First-principles data

ordered Mg₀.₅Zn₀.₂₅Hg₀.₂₅Se₀.₅Te₀.₅ in Amm2; PBEsol; average nearest-neighbor distance around Mg (CN = 4): 2.674 Å
NbWS3Se in P3m1, P substituting for Se (site 1 of 2), 25% P; rVV10; DOS near EF (about ±0.4 eV): 0.498 states/eV per atom
ordered Cs₂AuCuTe₀.₅SeS₀.₅ in P1; vdW-DF-cx; conduction-band effective mass: 0.48 m_e
hexagonal-diamond Ge in P63/mmc, Au substituting for Ge, 1 in 48; HSE06; computed HOMO-LUMO gap: 0.000 eV